Simulation summary

PdFe<sub>7</sub> (space group R-3m, No. 166) was studied in DFT (LDA), where its density of states within about 0.2 eV of the Fermi level equals 1.112 states/eV per atom, its spin polarisation near the Fermi level equals -23.50 % and its largest spin moment on one atom equals 2.645 μB. Within DFT-r2SCAN, ordered Rb<sub>0.5</sub>K<sub>0.5</sub>H (space group R3m, No. 160) (remark: without LO-TO splitting) is found to have a top optical phonon of 784 cm-1.